formula & space group & case & theory & remark & result \\
\hline
amorphous SiO$_2$ surface at a coverage of 4.1 OH per nm² & - & C atom (in C2H8NSi; bonded to 2 H, N and C) of the adsorbed product of the step O-SiH2(NEt2)* → O-SiH2(NHEt)* + CH2=CH2 (earlier: SiH2(NEt2)2 binds at O-H and loses NEt2 as HNEt2), 0.69 nm⁻² coverage & r²SCAN on r²SCAN+rVV10 geometries & one small patch, and a learned potential made the glass; the surface is metastable, as it has a lower form; the product may have lower forms & C Bader charge (ground state) 0.31 e; Bader atomic charge q(C) in the core-hole final state, hole charge counted -0.77 e; adsorbate Bader electron gain in the core-hole state (overstates charge transfer) 0.09 \\
bare (001) surface of monoclinic HfO$_2$ & - & C atom (bonded to 2 H, C and Ga, and to Hf of the surface) of intact adsorbed GaEt3, 0.95 nm⁻² coverage & r²SCAN on r²SCAN+rVV10 geometries & the surface is metastable, as it has a lower form & C Bader charge (ground state) -0.51 e; Bader atomic charge q(C) in the core-hole final state, hole charge counted -1.25 e; adsorbate Bader electron gain in the core-hole state (overstates charge transfer) 0.22 \\
hydroxylated wurtzite ZnO(0001), with 5.6 bridging OH per nm² & - & C atom (in C4H10Al; bonded to 3 H and C; 1.5 Å above the adsorbate-free surface's top heavy atom) of reacted AlEt3 (split into C4H10Al (on O) and C2H5 (on Zn)), coverage 0.92 per nm² & r²SCAN on r²SCAN+rVV10 geometries & the slab has an unscreened polarization field; other products may be lower & C Bader charge (ground state) 0.07 e; Bader atomic charge q(C) in the core-hole final state, hole charge counted -1.08 e; adsorbate Bader electron gain in the core-hole state (overstates charge transfer) 0.15 \\
hydroxylated anatase TiO2(001), with 4.7 terminal OH per nm² & - & C atom (bonded to 2 H, O and C) of intact adsorbed EtOH, coverage 0.78 per nm² & r²SCAN on r²SCAN+rVV10 geometries & the real surface's full reconstruction is left out & C Bader charge (ground state) 0.44 e; Bader atomic charge q(C) in the core-hole final state, hole charge counted -0.58 e; adsorbate Bader electron gain in the core-hole state (overstates charge transfer) 0.13 \\
hydroxylated m-ZrO$_2$($\bar{1}$11) at a bridging OH coverage of 4.5 nm⁻² & - & C atom (bonded to H, C and N; 1.6 Å above the adsorbate-free surface's top heavy atom) of intact adsorbed imidazole, 0.75 nm⁻² coverage & r²SCAN on r²SCAN+rVV10 geometries & - & C Bader charge (ground state) 0.57 e; Bader atomic charge q(C) in the core-hole final state, hole charge counted -0.79 e; adsorbate Bader electron gain in the core-hole state (overstates charge transfer) 0.11 \\
Ru(0001), with a quarter layer of O in hcp hollows (2×2) & - & C atom (bonded to 2 H, N and C; C-N 1.49 Å, C-C 1.52 Å; one of 2 alike) of intact adsorbed SiH2(NEt2)2, coverage 0.57 per nm² & r²SCAN on r²SCAN+rVV10 geometries & partly dissociated, with a bond stretched by over 18%; at best metastable, as a reacted form is lower; a bond of the surface opens & C Bader charge (ground state) 0.30 e; Bader atomic charge q(C) in the core-hole final state, hole charge counted -0.76 e; adsorbate Bader electron gain in the core-hole state (overstates charge transfer) 0.52; max–min spread in initial-state C 1s chemical shifts among like atoms 0.18 eV \\
hexagonal tantalum nitride & P$\bar{6}$2m & C trapped at a vacancy of Ta, the lowest of the inequivalent Ta sites, C coordinated by 1 N, host N relaxed off the lattice sites & r²SCAN & - & Bader charge on C -0.48 e; QTAIM atomic basin volume of C 9.1 Å3 \\
4H-silicon carbide & - & N replacing C complexed with N replacing C, polytype 4H, defect charge 0, on two C sites with C–Si distances of 1.89 Å (×4) and 1.88–1.90 Å (×4), respectively & r²SCAN & - & average partial charge from Bader analysis of 2 carbon atoms 3.9 Å away from the defect center -2.74 e; average partial charge from Bader analysis of 2 carbon atoms 4.1 Å away from the defect center -2.73 e; Q_C (Bader, single atom at r = 4.3 Å from the defect centre) -2.76 e; Q_C (Bader, single atom at r = 4.4 Å from the defect centre) -2.74 e \\
amorphous Al2O3 with 7.2 F per nm² & - & C atom (bonded to 3 H and Si; one of 3 alike) of intact adsorbed SiHMe3, coverage 0.90 per nm² & r²SCAN on r²SCAN+rVV10 geometries & one small patch, and a learned potential made the glass; the surface is metastable, as it has a lower form & C Bader charge (ground state) -0.74 e; Bader atomic charge q(C) in the core-hole final state, hole charge counted -1.40 e; adsorbate Bader electron gain in the core-hole state (overstates charge transfer) 0.06; max–min spread in initial-state C 1s chemical shifts among like atoms 0.25 eV \\
bare InP(110) & - & C atom (bonded to 3 H and Si; one of 3 alike) of intact adsorbed SiMe3Cl, coverage 0.68 per nm² & r²SCAN on r²SCAN+rVV10 geometries & - & C Bader charge (ground state) -0.68 e; Bader atomic charge q(C) in the core-hole final state, hole charge counted -1.40 e; adsorbate Bader electron gain in the core-hole state (overstates charge transfer) 0.09; max–min spread in initial-state C 1s chemical shifts among like atoms 0.11 eV \\
Si(100)-(2×1), with one OH and one H on each dimer, and every OH on the same side of the row & - & C atom (bonded to 3 H and O; one of 4 alike) of intact adsorbed Ti(OMe)4, coverage 0.85 per nm² & r²SCAN on r²SCAN+rVV10 geometries & the surface is metastable, as it has a lower form; at best metastable, as a reacted form is lower & C Bader charge (ground state) 0.55 e; Bader atomic charge q(C) in the core-hole final state, hole charge counted -0.56 e; adsorbate Bader electron gain in the core-hole state (overstates charge transfer) 0.08; max–min spread in initial-state C 1s chemical shifts among like atoms 0.19 eV \\
bare RuAl (110) substrate & - & C atom (bonded to H, 2 C and Mg; one of 2 alike) of intact adsorbed MgCp2, 1.00 nm⁻² coverage & r²SCAN on r²SCAN+rVV10 geometries & partly dissociated, with a bond stretched by over 18%; at best metastable, as a reacted form is lower & C Bader charge (ground state) -0.27 e; Bader atomic charge q(C) in the core-hole final state, hole charge counted -1.36 e; adsorbate Bader electron gain in the core-hole state (overstates charge transfer) 0.67 \\